wurtzite ZnO, defect pair of S replacing O and Ag replacing Zn, charge 0, spin 1/2, about C3v symmetry, nucleus: Zn with 3 O at 1.95 to 1.96 Å and 1 S at 2.27 Å, 3.78 Å from the atom with the most spin, mean of 3 alike
functional: r²SCAN on HSE06 geometries
remark: the isotropic part lacks core polarization
isotropic hyperfine coupling constant of ⁶⁷Zn: -5.45 MHz
axial hyperfine parameter b(⁶⁷Zn) (where A∥ = a + 2b): -0.81 MHz

diamond cubic Si (Fd$\bar{3}$m, No. 227), defect pair of Zn on a lattice site and S on a lattice site, charge +1, spin 1/2, about Cs symmetry, nucleus: Zn with 3 Si at 2.34 to 2.41 Å and 1 S at 2.59 Å, part of the defect, 2.41 Å from the atom with the most spin
functional: HSE06
remark: probably depends on the cell's size; the isotropic part lacks core polarization
isotropic hyperfine coupling constant of ⁶⁷Zn: -23.3 MHz
axial hyperfine parameter b(⁶⁷Zn) (where A∥ = a + 2b): 10.3 MHz

ZnGaInO$_4$ (P2/m, No. 10), defect pair of an interstitial F atom and Li replacing Zn, Ga and Zn ordered in rows, charge +1, spin 3/2, about C1 symmetry, nucleus: Zn with 4 O at 1.94 to 1.98 Å, 4.22 Å from the atom with the most spin
functional: HSE06
remark: the isotropic part lacks core polarization
isotropic hyperfine coupling constant of ⁶⁷Zn: -8.35 MHz
axial hyperfine parameter b(⁶⁷Zn) (where A∥ = a + 2b): 0.55 MHz

alpha-Al$_2$O$_3$ (R$\bar{3}$c, No. 167), defect pair of Zn replacing Al and Cl replacing O, charge +1, spin 1/2, about C1 symmetry, nucleus: Zn with 3 O at 1.84 to 1.90 Å and 1 Cl at 2.41 Å, part of the defect, 2.77 Å from the atom with the most spin
functional: PBEsol on HSE06 geometries
remark: the isotropic part lacks core polarization
isotropic hyperfine coupling constant of ⁶⁷Zn: -1.70 MHz
axial hyperfine parameter b(⁶⁷Zn) (where A∥ = a + 2b): 1.05 MHz